Calculated properties

Neutral Ni_Ti in G-phase Ti₆Ni₇Al₁₆ (29 atoms per supercell) was studied in r2SCAN meta-GGA, where its average outward relaxation of the first-neighbor shell around the defect equals -0.026 Å and its largest atomic shift in the host crystal equals 0.411 Å.
Within r2SCAN meta-GGA, WPtNi₂ in I4̄m2, tetragonal is found to have a N(E) within ~0.4 eV of EF of 0.631 states/eV per atom.
Within r2SCAN+D3(BJ), neutral v_S (site 4 of 7) in Hf₃TaS₇Se in P3m1, trigonal (36 atoms per supercell) is found to have an average outward relaxation of the first-neighbor shell around the defect of 0.406 Å and a largest atomic shift in the host crystal of 0.435 Å.
Ca2RhPdSn4 in Amm2 was studied in r2SCAN meta-GGA, where its cell parameter a equals 7.502 Å, its b equals 4.392 Å and its lattice constant c equals 11.02 Å.
Within r2SCAN meta-GGA, Lu_Sc (next to 6 Ag, 2 Bi and 6 Sc) in Sc₆Ag₅Bi in C2/m, monoclinic (1 in every 12 substituted) is found to have a cell parameter a of 8.482 Å, a b of 14.82 Å, a lattice constant c of 4.906 Å, a ⟨dNN⟩ (dopant site, 14-fold coordination) of 3.259 Å and a volume change per atom of 0.970 %.
Within r2SCAN meta-GGA, the (100) surface plane of LaNiCuSi₂ in I4̄m2, tetragonal (film thickness 4.1 Å) (remark: doubtful) is found to have a N(E) within ~0.2 eV of EF of 0.589 states/eV per atom.
Neutral v_Y (site 1 of 2) in La₃Y₂LuO₉ in P3m1, trigonal (30 atoms per supercell) was studied in HSE06 hybrid DFT (remark: doubtful: the run may have ended in a false, metastable or unconverged electronic or spin state), where its calculated width of the largest electronic gap close to EF equals 1.429 eV, its calculated highest occupied to lowest unoccupied eigenvalue gap equals 0.000 eV and its largest local magnetic moment (spin contribution) equals 0.538 μB.
Within PET-OMAD-S (machine-learned potential), BaZn2Sb2 in P-3m1 is found to have a min. optical phonon freq. at Γ (imag. as negative) of 38.94 1/cm.
Within EV93, Bi_Y (site 2 of 2) in Y₃SnTe₂ in C2/m, monoclinic (1 in every 15 substituted) is found to have a N(E) within ~0.4 eV of EF of 0.349 states/eV per atom.
Within r2SCAN meta-GGA, kieserite-type H₂MnSeO₅ (remark: not the ground state) is found to have a cell parameter a of 7.094 Å, a b of 8.258 Å and a lattice constant c of 7.863 Å.
Cu2PSe4 in I-42m was studied in SevenNet-l3i5 (machine-learned potential), where its cell volume per atom equals 24 Å3/atom.
zircon-type holmium(III) phosphate was studied in HSE06 hybrid DFT, where its largest local magnetic moment (spin contribution) equals 3.965 μB.
Neutral Sb_Pt in Ca₂Pt₃Sb in R3̄m, rhombohedral (24 atoms per supercell) was studied in r2SCAN meta-GGA, where its average outward relaxation of the first-neighbor shell around the defect equals 0.051 Å and its largest atomic shift in the host crystal equals 0.157 Å.
Within MACE-MPA-0 (machine-learned potential), the (001) surface plane of cerium monoxide in Fm3̄m, cubic (film thickness 7.4 Å) is found to have a γ_surf of 0.9 J m⁻².
YMo₂W₂Cu₃O₁₂ in C2/m, monoclinic was studied in DFT (PBEsol), where its magnetization M equals 0.0 μB per atom.
A thin (001)-oriented layer of RaCrS₂ (thickness ≈ 9 Å, indices referred to the ordered cell, Te substituted for the outermost S) was studied in DFT (PBEsol), where its magnetization M equals 1.0 μB per atom.